Calculated properties

tetragonal lithium manganese antimonide (LiMn$_3$Sb$_2$) in P4/nmm, tetragonal / r²SCAN / largest atomic moment: 4.19 μB / magnetisation: 0.44 T / size of the spin polarisation at Fermi level: 64 % / lead of parallel spins over the best other order: -116 meV per magnetic atom
monoclinic Ca-Cu-Ga compound Ca$_4$Cu$_3$Ga in Pm, monoclinic / r²SCAN / density: 3.57 g/cm³ / energy above competing phases: 19 meV/atom / cohesive energy: 3.06 eV/atom / states at Fermi level: 0.55 per eV per atom
monoclinic Li$_3$Ti$_3$Mo$_4$Si$_4$N$_{16}$ in P2/m, monoclinic / r²SCAN / density: 4.95 g/cm³ / energy above competing phases: 31 meV/atom / cohesive energy: 5.71 eV/atom / states at Fermi level: 0.08 per eV per atom
tetragonal barium mercury telluride (Ba$_9$Hg$_2$Te$_9$) in I4/mmm, tetragonal / r²SCAN+rVV10 / density: 5.59 g/cm³ / energy above competing phases: 35 meV/atom / cohesive energy: 4.05 eV/atom
tetragonal LuScTi$_4$Ni$_8$Pd$_{10}$ in P4mm, tetragonal, neutral point defect V$_{Ti}$, Ti-rich chemical potentials / r²SCAN / defect formation energy: 3.53 eV
β-Ge$_3$N$_4$ / r²SCAN / volume: 12.4 Å³/atom
trigonal lithium lead gallium fluoride (Li$_5$PbGa$_3$F$_{18}$) in P321, trigonal / r²SCAN+rVV10 / net moment: 0.00 μB/atom
monoclinic SrLa$_{23}$V$_7$BO$_{48}$ in Pm, monoclinic / HSE (remark: the magnetic order is undecided) / net moment: 0.16 μB/atom
RaScO3 in Pm-3m / r²SCAN / net moment: 0.20 μB/atom
K2NiF4-type Sr$_2$VO$_4$(001) / RPBE / adsorption energy of H by RPBE: -0.08 eV / adsorption energy of OH by RPBE: -0.43 eV / adsorption energy of H less that of OH by RPBE: 0.35 eV
CsSc3Ru2Sn in I4/mmm / GGA-PBEsol / net moment: 0.00 μB/atom
rhombohedral lithium tin selenide (LiSn$_4$Se$_8$) in R3m, rhombohedral / r²SCAN / energy of formation: -0.53 eV/atom
Th3Os4Si4 in I-43m / r²SCAN / bulk modulus: 185 GPa
tetragonal palladium gold sulfide (Pd$_3$AuS$_4$) in P4$_2$/m, tetragonal / r²SCAN / shear modulus: 32 GPa / Young's modulus: 89 GPa
monoclinic RbW$_2$O$_4$F$_5$ in P2/c, monoclinic / DD-RSH-CAM / theoretical band gap by DD-RSH-CAM: 6.75 eV
cubic As$_2$S$_3$ in Ia$\bar{3}$, cubic / r²SCAN+rVV10 / density: 3.37 g/cm³ / energy above competing phases: 93 meV/atom / cohesive energy: 3.15 eV/atom; vs expt.: As2S3 (monoclinic, P21/c): density = 3.43 g/cm³; As2S3 (phase not stated): cohesive energy = 3.32 eV per atom (heats of formation)
CsSc2ZrTe2 in P4/mmm, (001) surface / r²SCAN / work function: 1.89 eV
triclinic LiMg$_7$GeV$_{15}$O$_{32}$ in P1, triclinic / r²SCAN+U (remark: the magnetic order is undecided) / largest atomic moment: 1.52 μB / magnetisation: 0.12 T / lead of parallel spins over the best other order: -21 meV per magnetic atom
RaSnO3 in Pm-3m / r²SCAN+rVV10 / bulk modulus: 157 GPa
hexagonal lithium tantalum tungsten sulfide (LiTaW$_3$S$_8$) in P6$_3$/mmc, hexagonal / r²SCAN / density: 6.91 g/cm³ / energy above competing phases: -7 meV/atom / cohesive energy: 5.47 eV/atom
monoclinic Mg$_3$Si$_8$O$_{19}$ in C2/c, monoclinic / r²SCAN / net moment: 0.00 μB/atom
rhombohedral ordered Cd$_{0.8}$Zn$_{0.2}$S in R3m, rhombohedral / HISS / theoretical band gap by HISS: 2.67 eV / theoretical excess of the least direct gap over the band gap by HISS: 0.00 eV
triclinic Ag$_{15}$Cd$_8$ZnAlGe$_7$Se$_{32}$ in P1, triclinic / HSEsol / theoretical band gap: 0.70 eV
monoclinic lithium nickel oxide (Li$_2$Ni$_3$O$_6$) in C2/m, monoclinic / r²SCAN / energy of formation: -1.39 eV/atom
orthorhombic Ca-Ir-In compound CaIrIn$_4$(101) in Pmma, orthorhombic / r²SCAN / surface energy: 0.90 J/m2
tetragonal Ba$_3$Ti$_2$O$_5$Br$_2$ in I4/mmm, tetragonal / r²SCAN+rVV10 / shear modulus: 41 GPa / Young's modulus: 101 GPa
Ta48AuGe15 in P1 / r²SCAN / volume: 17.3 Å³/atom
triclinic Sn$_2$ClF$_5$ in P1, triclinic / r²SCAN+rVV10 / net moment: 0.00 μB/atom
triclinic Ca$_3$Pr$_4$C$_2$Br$_{10}$ in P$\bar{1}$, triclinic / r²SCAN+rVV10 (remark: 4f moments left out) / net moment: 0.00 μB/atom
Ca2As2O7 in Fd-3m / HSE / density: 4.86 g/cm³ / energy above competing phases: 242 meV/atom
tetragonal V-Ag-Al compound VAgAl in P4/nmm, tetragonal / r²SCAN / shear modulus: 68 GPa / Young's modulus: 174 GPa
trigonal KSc$_6$Te$_6$Se$_3$ in P$\bar{3}$1m, trigonal / r²SCAN+rVV10 / energy of formation: -1.57 eV/atom